Experimentally, InSb (F-43m) has a = 6.47 Å (zincblende). According to PBEsol, zinc-blende InSb (F-43m, no. 216) has an a-axis length of 6.518 Å.

At the HSEsol level, WB$_{4}$ (P6$_{3}$/mmc, no. 194) shows an a-axis length of 2.929 Å and a unit-cell edge length c of 10.896 Å.

In experiments on ScOs2 (P63/mmc), a = 5.188, c = 8.505 Å (MgZn2 type (C14)). According to PBE+D3, ScOs2 (P63/mmc) has an a-axis length of 5.175 Å and a unit-cell edge length c of 8.471 Å.

When MnBr2 (P-3m1) is measured, a = 3.868 Å (CdI2 type). At the BEEF-vdW level, MnBr$_{2}$ (P-3m1, no. 164) shows an a-axis length of 3.933 Å and a unit-cell edge length c of 6.617 Å.